DFT results

When the band of the O-H stretch of hydrogen-bonded OH bonded to Si (one mode per cell) at the reacting site before the step O-H* + O-HfBr3* → (O)2HfBr2* + HBr (earlier: HfBr4 binds at O-H and loses Br as HBr) on amorphous SiO2 with 4.1 OH per nm² (1.5 nm² cell) is calculated with rev-vdW-DF2 (remark: such values missed their lab check in r2SCAN+rVV10; one small patch, and a learned potential made the glass), the harmonic frequency is 3363 cm^-1.